Calculated properties

| formula | symmetry | system | functional | result |
|---|---|---|---|---|
| Au2GaSn2 | Cmc21 | +2.4% uniaxial strain along [010] | HSE12s | N(E) within ~0.2 eV of E_F 0.221 states/eV per atom; ΔE vs. the undeformed cell 3.307 meV/atom; uniaxial stress (tension positive) 1.842 GPa |
| FeB-type MnB | - | - | LDA | N(E) within ~0.2 eV of E_F 0.781 states/eV per atom; degree of spin polarisation around E_F 29.13 %; maximum site-projected spin moment 1.588 μB |
| Co3Ni2 | P-3m1 | - | PBEsol | N(E) within ~0.2 eV of E_F 1.132 states/eV per atom; degree of spin polarisation around E_F -71.82 %; maximum site-projected spin moment 1.641 μB; E_MCA (positive: easy axis, negative: easy plane) 0.019 meV/atom; MAE per unit volume (positive for easy-axis anisotropy) 0.299 MJ/m³; orbital magnetic moment of the most magnetic element 0.070 μB |
| CdPt2Al | P4/mmm | - | HSE06 | N(E) within ~0.2 eV of E_F 0.213 states/eV per atom; mean Fermi speed 10.58 10⁵ m/s |
| Mo3NbCN3 | P3m1, trigonal | +1.6% biaxial strain in the (0001) plane | AM05 | N(E) within ~0.2 eV of E_F 0.356 states/eV per atom |
| FeLa3Mg | Pm-3m, cubic | - | rSCAN | N(E) within ~0.2 eV of E_F 1.040 states/eV per atom |
| NiTa | Pm-3m, cubic | on the lattice of TaCu | r2SCAN+SOC | N(E) within ~0.2 eV of E_F 0.959 states/eV per atom; maximum site-projected spin moment 0.406 μB; maximum absolute m_orb over all atomic sites 0.063 μB |
| Ta3Pd | Pm-3n | - | HSE06 | N(E) within ~0.2 eV of E_F 0.772 states/eV per atom; Hill shear modulus 99.52 GPa; E_Hill 259.7 GPa; single-crystal elastic constant C11 437.7 GPa; single-crystal elastic constant C12 114.2 GPa; single-crystal elastic constant C44 71.12 GPa |